| crystal | symmetry | theory | volume [Å³/atom] |
|---|---|---|---|
| Cu2ScLaSi2 | #164 | r²SCAN | 18.4 |